A Zn atom (bonded to 4 O; 4.00 Å from the defect) at an O vacancy holding one H (charge -1; as H on metal; the missing O was bonded to 2 In and 1 Ga; nearest metals Ga at 1.9 Å, In at 2.0 Å, In at 3.1 Å, Zn at 3.1 Å and In at 3.8 Å) in a-InGaZnO₄ at a low density of 4.75 g/cm³ was studied in r2SCAN (remark: not checked against measurements; a learned potential made the glass; it may ionize in a larger cell; metals trap two of the electrons, and in HSE06 such forms are almost never as stable as charge +1; without the cell's charged background, about 0.2 eV higher per unit of positive charge; with the core hole its sign may differ), where its initial-state Zn 1s core-level binding energy shift relative to the Zn average in the defect-free film equals -0.66 eV and its Zn 1s binding energy shift in the initial-state approximation, relative to the same atom without the defect equals -0.69 eV.
Within rev-vdW-DF2, the band of the antisymmetric Si-O stretch of O bonded to C and Si (mixed with the skeletal bend at Si bonded to C and three O; one mode per cell) at the reacting site after the step O-H* + SiPh(OMe)3 → O-SiPh(OMe)2* + MeOH on α-cristobalite SiO₂(101) surface with 4.9 single silanol groups per nm² (computational cell 1.6 nm² in area) (remark: such values missed their lab check in r2SCAN+rVV10; the product may have lower forms) is found to have a harmonic frequency ω of 778 cm-1.
Within DD-r2SCAN, an iron-for-hafnium substitution (FeHf) in baddeleyite-type HfO₂ (net magnetization 4 μB (q = 0), 5 μB (q = -1)) (remark: the spin is unsure) is found to have a ΔQ (0/-1) of 2.52 amu^½ Å and a largest atomic displacement between the 0 and -1 charge states of 0.18 Å.
the Ru(C₆H₆)(chd)/purge/H₂O/purge cycle for thermal Ru ALD on Ru(0001) (doses: 10 Pa for 2 s then 100 Pa for 10 s, with 5 s purges, chd: 1,3-cyclohexadiene) was studied in a mean-field microkinetic model on rev-vdW-DF2 (worse than guessing on published processes) (remark: this model missed its lab check; the model has no sink for the precursor's carbon, so any that stays limits growth; no growth of Ru, with solid C favoured; that may be false, as this functional puts deposition too far uphill; a gap in growth may be false, as a full layer can jam in the model), where its net Ru growth per cycle at 200 °C equals 0.00 atoms/nm².